Simulation summary

r2SCAN predicts that an In atom (neighbours O at 1.98, 2.03, 2.09 and 2.21 Å; nearest metal Zn at 2.91 Å; 2.33 Å from the defect) at an O vacancy (charge +1; the missing O was bonded to 2 In and 1 Ga; nearest metals Ga at 1.7 Å, In at 2.0 Å, In at 2.3 Å, Ga at 3.3 Å and Zn at 3.8 Å) in low-density a-InGaZnO<sub>4</sub> (ρ = 4.75 g/cm³) (remark: not checked against measurements; a learned potential made the glass; this method's Ga and In couplings were 30 to 70% too small in two measured radicals; the isotropic part lacks core polarization; this form is never the stable one in HSE06) has a ¹¹⁵In hyperfine tensor average (A<sub>xx</sub> + A<sub>yy</sub> + A<sub>zz</sub>)/3 of 73.0 MHz, a ¹¹⁵In hyperfine interaction along the principal axis of weakest coupling of 66.0 MHz, an intermediate-magnitude principal value of the ¹¹⁵In hyperfine tensor of 70.0 MHz and a strongest principal hyperfine coupling to the indium-115 nucleus of 84.0 MHz.
r2SCAN-D4//ωB97X-D3(BJ) gives the gas-phase dissociative electron attachment e⁻ + SiCl3(NEtMe) → SiCl3⁻ + NEtMe (remark: not checked against measurements) a thermodynamic threshold (T = 0 K) of 1.07 eV.
rev-vdW-DF2 gives the band of the O-H stretch of OH bonded to Hf (the highest in wavenumber of 3 such; one mode per cell) at the reacting site before the step Hf-O-H* + ZrCl4 → Hf-O-ZrCl3* + HCl (earlier: HfCl4 binds at O-H and loses Cl as HCl, then H2O replaces the grafted group's Cl with OH, releasing HCl (three times)) on α-cristobalite SiO2(101) with 4.9 single silanols per nm² (1.6 nm² cell) (remark: not checked against measurements) a per-cell infrared absorption intensity for light polarized normal to the surface of 99 km/mol.
binary-encounter-Bethe (BEB) theory on Hartree-Fock orbitals with an ωB97M-V threshold predicts that gaseous InH3(AsH3) (name: (arsine)trihydridoindium) (remark: not checked against measurements) has a total electron ionization cross section at 70 eV of 10.5 Å², a total electron ionization cross section at 100 eV of 9.92 Å², a total electron ionization cross section at 200 eV of 7.67 Å², a total electron ionization cross section at 500 eV of 4.49 Å² and a total electron ionization cross section at 1000 eV of 2.74 Å².
DD-PBE0 on HSE06 geometries gives a Cl<sub>C</sub> center in 4H-silicon carbide (4H polytype, charge 0, spin 1/2, on the hexagonal site of C, about Cs symmetry, nucleus: C with 4 Si at 1.83 to 1.91 Å, 1.83 Å from the atom with the most spin, mean of 2 alike) a ¹³C Fermi contact term a of 25.0 MHz, an anisotropic ¹³C HFC A<sub>aniso</sub> (A∥ = A<sub>iso</sub> + 2A_aniso) of 2.39 MHz and a site spin magnetisation (Voronoi-cell integration) of 0.034 electrons.
ωB97M-V without VV10//ωB97X-D3(BJ) gives gaseous Si(O)H(OH) (name: hydrido(hydroxo)oxosilicon) a molecular dipole moment of 3.14 D.
LDA predicts that anatase TiO<sub>2</sub>:Zr (1 Zr_Ti per 16 f.u.) (stress-free, space group P-4m2, the ideal anatase cell's axes a ≤ b, single domain at 0 K and fixed strain) (remark: the same calculation in r2SCAN+rVV10 missed its lab check) has a relative permittivity ε<sub>r</sub> in the b direction from the D–E chord between ±1 MV/cm of 56.1, a field-induced polarization along b at 1 MV/cm of 4.88 μC cm⁻² and an energy stored per unit volume in a 1 MV/cm field parallel to b of 2.42 J/cm³.
r2SCAN predicts that a near-interface O vacancy in SiO<sub>2</sub>/4H-SiC(11-20) (0.0 Å into the amorphous SiO2 from interface 1, total charge 0, reaction: Si-Si + H2 → Si-H + H-Si) (remark: one path at one site in one model; may include a change elsewhere in the stack; the reactants have a lower arrangement; not checked against measurements) has an initial-state energy relative to the isolated neutral site and gas-phase H<sub>2</sub> of 0.39 eV.
TASK on r2SCAN geometries predicts that SiGe (F-43m) with C on 3.7% of the Ge sites (8.7×10²⁰ cm⁻³) (ordered alloy, periodic array of neutral dopants, at the undoped r2SCAN lattice, no spin-orbit coupling) (remark: not checked against measurements) has a doped-to-undoped conduction band velocity ratio at the filling level for one electron per dopant, corrected for supercell band folding of 0.96, an unfolded CB spectral weight at E<sub>F</sub> assuming 1 e⁻ per dopant of 85 %, a C-derived fraction of the conduction band (CB) at the nominal Fermi level for one electron per impurity of 3.1 % and a wavefunction weight of the undoped conduction band on the replaced atom, at the nominal Fermi level for one electron per impurity atom of 2.0 %.
r2SCAN (VASP) predicts that Sc on In's site at the intrinsic stacking fault on (111) in InSb (space group F-43m) (charge 0) (remark: not checked against measurements) has a segregation energy at the site closest to the fault plane (negative = bound) of -0.070 eV and a change in the fault energy per 1% of sites (of the In sites, estimated for a dilute random solution) of -1.2 mJ/m².
HSE06 gives polar orthorhombic (Pca21) HfO<sub>2</sub> with 6.25% Si on the cation sites, the dopants filling adjacent cation planes in turn, normal to the b axis (zero stress, Hf<sub>30</sub>Si<sub>2</sub>O<sub>64</sub> supercell, single domain, axis 1 ∥ long axis, axis 3 ∥ P (fluorite reference)) (remark: not checked against measurements; the polar phase is strongly distorted; linear only in small strains) an effective piezoelectric coefficient d33,f of a clamped film along c of -3.19 pm/V.
HSE06 on r2SCAN geometries predicts that a Zn atom (bonded to 4 O at 1.99 to 2.10 Å) in amorphous indium gallium zinc oxide with an atomic ratio of In:Ga:Zn = 2:2:1 (quenched, defect-free, sample ID 5) (remark: such values missed their lab check; a learned potential made the glass) has a ⁶⁷Zn NQCC (C_Q) of -15.2 MHz.
LAK on r2SCAN geometries gives an O atom (of a hydroxyl; neighbours Zn at 2.10 Å (which has 4 O), In at 2.16 Å (6 O), In at 2.25 Å (6 O); H at 0.989 Å; 0.99 Å from the defect) at interstitial H (charge +1; as a hydroxyl; nearest metals Zn at 2.4 Å, Zn at 2.5 Å, Ga at 2.6 Å, In at 2.7 Å and In at 2.8 Å) in amorphous In-Ga-Zn oxide (In:Ga:Zn = 4:2:3) (remark: such values missed their lab check; a learned potential made the glass) a nuclear quadrupole coupling constant C_Q of ¹⁷O of -4.80 MHz and an asymmetry η<sub>Q</sub> of the quadrupole coupling tensor of 0.31.
r2SCAN predicts that a free-standing 0.31 nm thick (111) film of CoSi2 (space group Fm-3m) (3 atomic layers, both faces Si-terminated and cut 0.77 Å above the next Co layer) has a relaxed d_1,2 (top layer = 1) of 0.598 Å and a relaxed d_2,3 (top layer = 1) of 0.598 Å.
r2SCAN+rVV10 gives the reaction O-H* + MoF6 → O-MoF5* + HF on amorphous Ta<sub>2</sub>O<sub>5</sub> with 4.7 OH/nm² (1.27 nm² supercell) (remark: this method missed its lab check on barriers; a lower path may exist; a proton moves first, over the path's highest saddle; one patch of a glass that a learned potential made; the slab has a lower form) a transition-state energy of a proton's move on adsorption (relative to the separated reactants) of -0.89 eV.
r2SCAN+rVV10 gives titanium adatom on a free-standing trigonal-prismatic (2H) MoSe<sub>2</sub> monolayer (remark: not checked against measurements) a binding energy of the free neutral atom to the sheet (positive if bound) of 2.93 eV.